Calculated properties

ordered In0.25Al0.75As (P-43m, no. 215), Ir at the In position (IrIn), ordered alloy | r²SCAN | distance between Ir and its nearest neighbor As in the +2 charge state: 2.40 angstrom | distance of the Ir atom from the lattice site, charge +2: 0.02 angstrom | distance between Ir and its nearest neighbor As in the +1 charge state: 2.41 angstrom | distance of the Ir atom from the lattice site, charge +1: 0.06 angstrom
outward diffusive transport of F at the mixed Co–Si termination of CoSi(100), F areal density 1.3 nm⁻², from the energetically preferred site 2.15–4.3 Å below the surface to that in the top 2.15 Å | RPBE on rescaled rev-vdW-DF2 geometries (remark: not checked against measurements; the saddle leads to a state with a displaced host atom; not the effective barrier, as the route passes a lower minimum that would trap the atom) | energy of the saddle point relative to the starting site, without zero-point energy: 0.02 eV
α-Al2O3, La-O pair (La_{Al}–O_{i}), charge +2, spin 1, about C1 symmetry, nucleus: Al with 5 O at 1.78 to 2.02 Å, 2.26 Å from the atom with the most spin | DD-PBE0 on HSE06 geometries (remark: the isotropic part lacks core polarization) | isotropic hyperfine parameter a for ²⁷Al: -11.2 MHz | b(²⁷Al) = (A_∥ − A_iso)/2: 0.27 MHz
alpha-AlF3(11-20), reaction Al(Me2amd)3* → Al vacancy + Al(Me2amd)3(g) (Me2amd = N,N'-dimethylacetamidinate) at a top Al atom (originally bonded to 5 F), lateral cell area of 1.39 nm² | ωB97M-V//r2SCAN+rVV10 (remark: not checked against measurements; a state may be metastable) | etch product desorption energy: 5.03 eV
interstitial H near the interfaces of the Hf0.5Zr0.5O2/SiO2 stack on Si(001), first SiO2/Hf0.5Zr0.5O2 interface (no. 2), 0.6 Å into the amorphous SiO2, 1 O bonding in the +1 charge state, 1 Hf bonding in the -1 charge state | r²SCAN (remark: one site in one model; one charge is only metastable; the H stays a proton, with its electrons on the stack's own atoms; the same calculation in HSE06 missed its lab check) | thermodynamic charge-state transition energy (+1/0) from the top of the silicon valence band: 0.97 eV
aqueous conversion of [Ti(C6H4O2)(OH)(H2O)4]⁺ (pentagonal bipyramidal, singlet, ligand bound by 2 phenolic O) to [Ti(C6H5O2)(OH)2(H2O)3]⁺ (octahedral, singlet, ligand bound by 1 phenolic O, protonated at phenolic O), balanced by liquid water; ligand, in any protonation state: catecholate | PBE0-D3(BJ)/SMD//B3LYP-D4 with no outer waters (remark: not checked against measurements) | ΔG⦵ at 25 °C: -12.7 kJ mol⁻¹
amorphous In-Ga-Zn oxide (In:Ga:Zn = 4:1:1), O atom (bonded to 4 In; 3.06 Å from the defect) at an O vacancy (charge +2; the missing O was bonded to 3 In and 1 Ga; nearest metals Ga at 2.3 Å, In at 2.6 Å, In at 2.6 Å, In at 2.6 Å and Zn at 2.7 Å) | r²SCAN (remark: such values missed their lab check; a learned potential made the glass) | C_Q (e²qQ/h) of ¹⁷O: -2.67 MHz | quadrupolar asymmetry parameter η_Q: 0.87
Hf(NEtMe)4 adsorbed on chlorinated monoclinic HfO2(-111), with 2.3 terminal Cl and 6.9 bridging Cl per nm², coverage 0.76 per nm², intact | r2SCAN+rVV10 | net QTAIM charge of the adsorbate: 0.04 e | VL shift upon adsorption: -0.17 eV
PH3 adsorbed on the graphite(0001) surface, intact molecule, surface coverage 0.77 nm^-2 | RPBE-D3//r2SCAN+rVV10 (remark: not checked against measurements) | adsorption energy (negative if bound): -0.20 eV
cyclo[C(CH2CH3)(O)CHCHCHCH]_ads → cyclo[C(CH2CH3)(O)CHCCHCH]_ads + H_ads at the iridium (100) surface | rev-vdW-DF2 | transition-state C–H bond length for the bond being broken: 1.60 angstrom | absolute value of the transition-state imaginary frequency, frozen slab: 911 cm⁻¹ | net QTAIM charge on the adsorbate in the transition state: -0.69 e | ZPE correction to the forward barrier: -0.20 eV
interstitial Cu near the interface of amorphous Al2O3 on amorphous InGaZnO4, 1.2 Å into the amorphous InGaZnO4 from interface 1, bonded to 4 O at charge +3, bonded to 3 O at charge +1 | HSE (remark: one site in one model; not converged with the cell's size) | effective correlation energy U for defect charge q = +2: 2.10 eV
GaAs (F-43m), C on Ga's site at the Ga core of the perfect 60° dislocation, Burgers vector 1/2⟨110⟩, line along ⟨110⟩, glide plane (111), core structure: glide set, with a 5/7 ring and a single period, one defect per 16.0 Å of line | HSE06 on r2SCAN geometries (remark: not checked against measurements) | stable q (core site, E_F − E_V = E_g/2): 0.00 e | lowest-formation-energy charge state in the bulk crystal, E_F at midgap: 1 e | (0/-1) transition level above the bulk valence band maximum for the defect at the dislocation core: 0.77 eV | (+1/0) transition level above the bulk valence band maximum for the defect in bulk material: 1.20 eV | (0/-1) transition level above the bulk valence band maximum for the defect in bulk material: 1.21 eV
interstitially incorporated Sn in amorphous HfO2, E_F at midgap | PBEsol on r2SCAN geometries (remark: not checked against measurements; a learned potential made the glass) | ground-state charge state: 2 e
O interstitial near the Si(110) interface with SiO2, 9.3 Å into the Si from interface 1, bonded to 2 Si at charge 0 | TASK (remark: one site in one model; shallow levels aren't counted) | Fermi-level-independent charge state within the band gap of Si: 0.00 e
InN, Cd at the In position (CdIn) | r²SCAN | cadmium Bader net charge at a total defect charge of -1: 0.99 e
α-cristobalite SiO2(101) with 4.9 F per nm², Sn atom (bonded to 4 N) of intact adsorbed Sn(NMe2)4, coverage 0.61 per nm² | r2SCAN ΔSCF on r2SCAN+rVV10 geometries (remark: not checked against measurements) | Sn 3d5/2 binding-energy shift from the gas-phase Sn(NMe2)4 reference (Sn bonded to 4 N): 1.22 eV | initial-state part of the Sn 3d5/2 shift (relative to Sn bonded to 4 N in gaseous Sn(NMe2)4): 1.80 eV | final-state (screening) part of the Sn 3d5/2 shift (relative to Sn bonded to 4 N in gaseous Sn(NMe2)4): -0.58 eV
GaP, As at the Ga position (AsGa), total spin moment of 1 μB in the +1 charge state and 0 μB in the 0 charge state | r²SCAN (remark: such barriers missed their lab check, and real ones can be far lower) | Marcus activation energy for electron capture by the defect in charge state +1: 1.05 eV | classical hole capture barrier at charge 0 from the configuration coordinate diagram: 0.97 eV | Marcus barrier height for hole trapping at the defect with charge 0: 0.74 eV
CoSi2 (Fm-3m, no. 225), diffusion of interstitial In | r²SCAN | Bader charge of In in the lowest-energy configuration: 0.52 e | magnetic moment of In in the lowest-energy state: 0 μ_B | relaxation volume in the lowest-energy state: 21.5 Å3 | minimum In-Co distance in the ground state: 2.44 angstrom | minimum In-Si distance in the ground state: 2.51 angstrom
Mo(110)/a-SiO2/Mo(110) (+1.8 O/nm²), N on O's site (1.5 Å outside the electrode's outer plane; nearest its centre are N at 0.0 Å, Si at 1.7 Å and Mo at 2.1 Å) in a stack | PBEsol on r2SCAN geometries (remark: atoms' shifts narrowly missed their lab check; one small model of the interface; the stack has a lower, rebuilt form) | defect-induced Mo 3d BE shift in the initial-state approximation (one atom, 3.7 Å from the defect center): -0.01 eV | defect-induced Mo 3d BE shift in the initial-state approximation (one atom, 3.8 Å from the defect center): 0.04 eV | defect-induced O 1s BE shift in the initial-state approximation (one atom, 4.1 Å from the defect center): -0.07 eV | defect-induced Mo 3d BE shift in the initial-state approximation (one atom, 4.2 Å from the defect center): 0.01 eV
shorted metal-ferroelectric-metal structure of Pca2_1 Hf0.5Zr0.5O2(001) with Ti-terminated TiN(111) as top and bottom electrodes, 8 cation planes thick, ordered alloy, rock-salt TiN strained to fit the film, abrupt single-domain model, polarization counted from cubic fluorite, with 1/2 O removed and 1/2 F added for each outermost cation at its top interface, polarized away from the top interface | HSE06 band edges on the r2SCAN+rVV10 line-up (remark: this method missed its lab check; the film became distorted at an interface) | electron barrier height for polarization directed away from the interface: 1.35 eV | electron Schottky barrier height with polarization pointing toward the interface: 0.83 eV | hole barrier height for polarization directed away from the interface: 4.39 eV | hole SBH at the interface on the head side of the polarization vector: 4.90 eV
the reaction N2H4* + I* → NH2NH* + HI* on Mo(321) precovered with 5.4 I per nm², 1.11 nm² cell | harmonic transition-state theory on optB88-vdW//rev-vdW-DF2 (remark: the same calculation in rev-vdW-DF2 missed its lab check on clean surfaces' barriers; the layer rearranges into a higher form than its reference, and a lower one may exist) | lg(k_f/s⁻¹) at 200 °C, site-normalised, unit coverages: 0.0 | lg(k_f/s⁻¹) at 300 °C, site-normalised, unit coverages: 2.4 | lg(k_f/s⁻¹) at 400 °C, site-normalised, unit coverages: 4.0 | log₁₀(k_−1/s⁻¹), reverse step, per site with θ = 1 for each reacting adsorbate, T = 300 °C: 8.4
In-Ga-Zn oxide (amorphous, 3:1:2 metal atomic ratio), In atom (bonded to 6 O; 3.85 Å from the defect) at an O vacancy holding one H (charge -1; as H on metal; the missing O was bonded to 1 In and 2 Zn; nearest metals Zn at 1.8 Å, Zn at 2.0 Å, In at 2.1 Å, In at 3.3 Å and Ga at 3.4 Å) | LAK on r2SCAN geometries (remark: such values missed their lab check, which had only other elements; a learned potential made the glass; it may ionize in a larger cell; metals trap two of the electrons, and in HSE06 such forms are almost never as stable as charge +1) | ¹¹⁵In quadrupole coupling C_Q (eQV_zz/h): -194 MHz
dimerized (100) face of Si0.5Ge0.5, each dimer carrying OH on its silicon atom and H on its germanium atom, with the OH groups zigzagging from side to side along the row, C atom (in C8H25HfN4; bonded to 3 H and N; C-N 1.46 Å; one of 2 alike) of reacted Hf(NMe2)4 (turned into C8H25HfN4 (with H from the slab, on O)), surface coverage 0.82 nm⁻² | PBEsol ΔSCF on r2SCAN+rVV10 geometries (remark: not checked against measurements; one random arrangement of the alloy; other products may be lower) | C 1s binding-energy shift relative to gas-phase Hf(NMe2)4 (C bonded to 3 H and N), averaged over 8 atoms of this kind: -1.33 eV
single fluorine atom on a pristine suspended single-layer 1H-MoS2 membrane, at the top of the permeation barrier | r2SCAN+rVV10 (remark: bonds of the sheet break open) | highest harmonic wavenumber of the guest with the sheet frozen: 573 cm⁻¹ | wavenumber of the guest's 2nd highest vibration in the harmonic approximation (sheet immobilised): 364 cm⁻¹ | harmonic wavenumber of the guest with the sheet held still, 3rd highest mode, negative if imaginary: -246 cm⁻¹